First-principles data

According to HSEsol, Ti5Fe4Ni in P4/mmm has an average DOS within approximately ±0.2 eV of the Fermi level of 0.407 states/eV per atom. At the r²SCAN level, ε-TaN in P-62m (under uniaxial strain of +3% in the [1-100] direction) (remark: doubtful: the average over energy may be far from the value at the Fermi level itself, and can even change the other way) shows an average DOS within approximately ±0.2 eV of the Fermi level of 0.092 states/eV per atom. At the r²SCAN level, cubic NbCoCu4 in F-43m ((001) plane strained biaxially by -3%) (remark: doubtful: the average over energy may be far from the value at the Fermi level itself, and can even change the other way) shows an average DOS within approximately ±0.2 eV of the Fermi level of 0.372 states/eV per atom. According to PBEsol, cubic MgTiFe4 in F-43m (remark: doubtful) has an average DOS within approximately ±0.2 eV of the Fermi level of 0.738 states/eV per atom, a DOS spin polarization near E_F of 23.82 %, an isotropic shear modulus μ (Hill approximation) of 92.71 GPa, a modulus of elasticity (Hill average) of 234.3 GPa, a c11 of 267.4 GPa and a c12 of 114.0 GPa. According to LDA, orthorhombic CoAgPtNiAl4 in Pmmm has an average DOS within approximately ±0.2 eV of the Fermi level of 0.447 states/eV per atom and a highest spin magnetic moment among all atomic sites of 0.000 μB. At the mBEEF level, orthorhombic Sr2Sn2Bi in Cmmm shows an average DOS within approximately ±0.2 eV of the Fermi level of 0.336 states/eV per atom. At the r²SCAN level, orthorhombic RbMgInTe2 in Cmme shows an average DOS within approximately ±0.2 eV of the Fermi level of 0.126 states/eV per atom. At the HSE06 level, Mn2FeCoN4 in I-4 shows an average DOS within approximately ±0.2 eV of the Fermi level of 0.428 states/eV per atom. According to LDA, hexagonal Hf4GaGeSi2 in P-6m2 has an average DOS within approximately ±0.2 eV of the Fermi level of 0.385 states/eV per atom. At the HSE06+D3(BJ) level, rhombohedral AsP3 in R3m ((0001) plane strained biaxially by -1.5%) shows an average DOS within approximately ±0.2 eV of the Fermi level of 0.063 states/eV per atom. According to PBEsol, tetragonal Fe8Pt in I4/mmm (non-spin-polarized) has an average DOS within approximately ±0.2 eV of the Fermi level of 1.604 states/eV per atom and an energy difference E − E(FM start) of 76.12 meV per Fe atom. According to PBEsol+SOC, cubic RuNi3 in Pm-3m has an average DOS within approximately ±0.2 eV of the Fermi level of 1.801 states/eV per atom. At the PBEsol level, orthorhombic Lu3HfN4 in Cmmm (in the unit cell of Y3HfN4) shows an average DOS within approximately ±0.2 eV of the Fermi level of 0.137 states/eV per atom. According to HSE06, Ti4SnSiC2 in P-6m2 (-1% uniaxial strain along [11-20]) has an average DOS within approximately ±0.2 eV of the Fermi level of 0.310 states/eV per atom, an E_strain of 1.334 meV atom⁻¹ and a σ_uniaxial (tensile > 0) of -3.051 GPa. At the PBEsol level, tetragonal V7Cu in I4/mmm shows an average DOS within approximately ±0.2 eV of the Fermi level of 1.187 states/eV per atom. According to PBEsol, CoAgInSb in Pmn21 has an average DOS within approximately ±0.2 eV of the Fermi level of 0.458 states/eV per atom.